DFT results

Ca5PdAu4 (space group P4/mmm), (1 1 0) face, slab thickness = 10.0 Å by LDA (remark: doubtful: it includes the strain energy of another functional's geometry) → surface energy σ 1.00 J m-2
Ti2VSi3 (space group Amm2), (010) surface, 3.7 Å film by HSE06 → density of states N(E) averaged over approximately E_F ± 0.2 eV 0.492 states/eV per atom
Cs2VF4 (space group I4/mmm), (1 0 0) face, slab thickness = 8.5 Å by PBEsol (remark: not the ground state) → CBM depth below vacuum 0.45 eV
LaYGeSe (space group R3m), Sb substituting for Ge, 1 in 7 by r2SCAN+SOC → density of states N(E) averaged over approximately E_F ± 0.4 eV 0.175 states/eV per atom